{"formula": "BiTi2LaO6", "sg": "I4mm, tetragonal", "xc": "r2SCAN meta-GGA", "spin polarisation of the electronic states near the Fermi level [%]": 57.34, "maximum local spin moment [Bohr magnetons]": 0.493}
{"formula": "PbCoSc2", "sg": "P4/mmm, tetragonal", "xc": "HSE06 hybrid DFT", "spin polarisation of the electronic states near the Fermi level [%]": -7.88}
{"formula": "GaNi9Sc2", "sg": "P4/mmm, tetragonal", "case": "+2.4% isotropic strain within the (001) plane", "xc": "GGA-PBEsol", "remark": "doubtful", "spin polarisation of the electronic states near the Fermi level [%]": -18.44}
{"formula": "VWNb2S8", "sg": "Pmm2, orthorhombic", "xc": "HSE06+D3(BJ)", "remark": "doubtful", "spin polarisation of the electronic states near the Fermi level [%]": -17.56}
{"formula": "FeIr4", "sg": "R-3m, rhombohedral", "xc": "r2SCAN meta-GGA", "spin polarisation of the electronic states near the Fermi level [%]": -12.85}
{"formula": "Ni2Fe3Mn2", "sg": "I4mm, tetragonal", "case": "(110) in-plane biaxial strain of -3%, no out-of-plane cell relaxation", "xc": "HSE06 hybrid DFT", "spin polarisation of the electronic states near the Fermi level [%]": -23.47, "maximum local spin moment [Bohr magnetons]": 3.405}
{"formula": "Sn2Ni3Co3", "sg": "R3m, rhombohedral", "xc": "BEEF-vdW", "spin polarisation of the electronic states near the Fermi level [%]": -62.30, "maximum local spin moment [Bohr magnetons]": 1.624}
{"formula": "GdTe2", "sg": "P4/nmm, tetragonal", "case": "[001] axis strained uniaxially by +1%", "xc": "GGA-PBEsol", "spin polarisation of the electronic states near the Fermi level [%]": -77.18, "maximum local spin moment [Bohr magnetons]": 6.725, "strain energy Es [meV atom⁻¹]": 0.853, "uniaxial normal stress (compression negative) [GPa]": 0.915}
{"formula": "cubic CuZrF6", "sg": "Fm-3m, cubic", "xc": "GGA-PBEsol", "spin polarisation of the electronic states near the Fermi level [%]": -100, "maximum local spin moment [Bohr magnetons]": 0.780}
{"formula": "V9O17", "sg": "P-1, triclinic", "xc": "r²SCAN-L", "spin polarisation of the electronic states near the Fermi level [%]": 97.55}
{"formula": "Np2KSe6", "sg": "Immm, orthorhombic", "xc": "GGA-PBEsol", "spin polarisation of the electronic states near the Fermi level [%]": 94.34, "maximum local spin moment [Bohr magnetons]": 3.289}
{"formula": "Co3Ni", "sg": "P4/mmm, tetragonal", "xc": "GGA-PBEsol", "spin polarisation of the electronic states near the Fermi level [%]": -77.89, "maximum local spin moment [Bohr magnetons]": 1.787}
{"formula": "FeSbO4", "sg": "I41md, tetragonal", "case": "fixed FeBiO4 cell", "xc": "r2SCAN meta-GGA", "remark": "doubtful: two programs disagree under PBEsol", "spin polarisation of the electronic states near the Fermi level [%]": -3.32}
{"formula": "Ga2Fe6N", "sg": "P4/mmm, tetragonal", "xc": "GGA-PBEsol", "spin polarisation of the electronic states near the Fermi level [%]": -40.65, "maximum local spin moment [Bohr magnetons]": 2.247, "MAE (positive for easy axis) [meV atom⁻¹]": -0.009, "MAE density (easy axis if positive) [MJ/m³]": -0.133, "orbital moment of the most magnetic element [Bohr magnetons]": 0.039}
{"formula": "Hf2Mn3Fe", "sg": "R-3m", "case": "+2.25% biaxial strain in the (10-10) plane", "xc": "BEEF-vdW", "spin polarisation of the electronic states near the Fermi level [%]": 12.11, "maximum local spin moment [Bohr magnetons]": 1.634}
{"formula": "Mn6FeInO2", "sg": "Fm-3m", "case": "-3.6% biaxial strain in the (001) plane, other dimensions held", "xc": "r2SCAN meta-GGA", "remark": "doubtful", "spin polarisation of the electronic states near the Fermi level [%]": -21.61, "strain energy Es [meV atom⁻¹]": 19.63}
{"formula": "InCoF6", "sg": "R-3", "xc": "WC", "spin polarisation of the electronic states near the Fermi level [%]": -99.98, "maximum local spin moment [Bohr magnetons]": 3.111}
{"formula": "Ni7Fe6Pt", "sg": "P4/mmm, tetragonal", "case": "under an applied pressure of 3 GPa", "xc": "GGA-PBEsol", "spin polarisation of the electronic states near the Fermi level [%]": -29.77, "maximum local spin moment [Bohr magnetons]": 2.583}
{"formula": "Au8Fe3", "sg": "C2/m, monoclinic", "case": "FM ordering", "xc": "GGA-PBEsol", "spin polarisation of the electronic states near the Fermi level [%]": -66.65, "maximum local spin moment [Bohr magnetons]": 3.143}
{"formula": "NdSb2O4Cl", "sg": "P4/mmm, tetragonal", "xc": "GGA-PBEsol", "spin polarisation of the electronic states near the Fermi level [%]": 97.25, "maximum local spin moment [Bohr magnetons]": 2.784}
{"formula": "Bi2NiMn6", "sg": "P-62m, hexagonal", "case": "-2% isotropic strain within the (10-10) plane", "xc": "HSE03", "remark": "doubtful", "spin polarisation of the electronic states near the Fermi level [%]": 15.72}
{"formula": "CrZr4N5", "sg": "R-3m, rhombohedral", "case": "[0001] axis strained uniaxially by +1.2%", "xc": "GGA-PBEsol", "spin polarisation of the electronic states near the Fermi level [%]": -15.66, "uniaxial normal stress (compression negative) [GPa]": 3.906}
{"formula": "BaV3O8", "sg": "C2/m", "case": "-1% biaxial strain in the (001) plane", "xc": "GGA-PBEsol", "spin polarisation of the electronic states near the Fermi level [%]": 78.57, "maximum local spin moment [Bohr magnetons]": 0.806, "strain energy Es [meV atom⁻¹]": 1.303, "direction-averaged in-plane stress σip (positive for tension) [GPa]": -1.073}
{"formula": "Au4NiPt5", "sg": "P4/mmm, tetragonal", "xc": "BEEF-vdW", "remark": "doubtful", "spin polarisation of the electronic states near the Fermi level [%]": -23.26}
{"formula": "ReRbF6", "sg": "R-3m, rhombohedral", "xc": "GGA-PBEsol", "spin polarisation of the electronic states near the Fermi level [%]": 100, "maximum local spin moment [Bohr magnetons]": 1.526}
{"formula": "C15 PuNi2", "sg": "Fd-3m", "xc": "GGA-PBEsol", "spin polarisation of the electronic states near the Fermi level [%]": 80.97, "maximum local spin moment [Bohr magnetons]": 4.566}
{"formula": "Fe6MnGe", "sg": "P-6m2, hexagonal", "case": "[11-20] axis strained uniaxially by +3.6%", "xc": "HSE06 hybrid DFT", "spin polarisation of the electronic states near the Fermi level [%]": -32.07, "maximum local spin moment [Bohr magnetons]": 3.760}
{"formula": "Cr2TiTa2C5", "sg": "R3m", "xc": "GGA-PBEsol", "spin polarisation of the electronic states near the Fermi level [%]": 44.94, "maximum local spin moment [Bohr magnetons]": 1.578}
{"formula": "Pt7Cr", "sg": "Fm-3m, cubic", "xc": "DFT-LDA", "remark": "doubtful", "spin polarisation of the electronic states near the Fermi level [%]": 30.46}
{"formula": "In2Co2Pd3", "sg": "C2/m, monoclinic", "xc": "MVS", "spin polarisation of the electronic states near the Fermi level [%]": -58.33, "maximum local spin moment [Bohr magnetons]": 1.946}
{"formula": "ScCoF6", "sg": "R-3", "xc": "DFT-LDA", "spin polarisation of the electronic states near the Fermi level [%]": -99.98, "maximum local spin moment [Bohr magnetons]": 3.059}
{"formula": "Mn2PtCo", "sg": "I-4m2, tetragonal", "xc": "r2SCAN meta-GGA", "spin polarisation of the electronic states near the Fermi level [%]": -43.81, "maximum local spin moment [Bohr magnetons]": 3.945}